DFT results

formula; space group; system; functional; result; experiment
Sc2TiSiO7; Cm; -; GGA-PBEsol; cell volume per atom 12.2 Å³/atom; -
rock-salt PbS; Fm-3m; (001)-oriented surface, 14.6 Å film; DFT-LDA; ionization potential (IP) 4.43 eV; PbS (Fm-3m): ionisation energy = 5 eV (photoemission threshold)